First-principles data

According to HSE06 with spin–orbit coupling, electrons in Ca2AgScTe4 in P2/m has a highest power factor over relaxation time (300 K) of 8.1 ×10¹⁰ W/(m K² s), a highest power factor over relaxation time (600 K) of 17 ×10¹⁰ W/(m K² s) and a highest power factor over relaxation time (900 K) of 25 ×10¹⁰ W/(m K² s).
According to r2SCAN with spin–orbit coupling, electrons in Sr4Al6O12Se in I-43m has a highest power factor over relaxation time (300 K) of 2.7 ×10¹⁰ W/(m K² s), a highest power factor over relaxation time (600 K) of 7.4 ×10¹⁰ W/(m K² s) and a highest power factor over relaxation time (900 K) of 13 ×10¹⁰ W/(m K² s).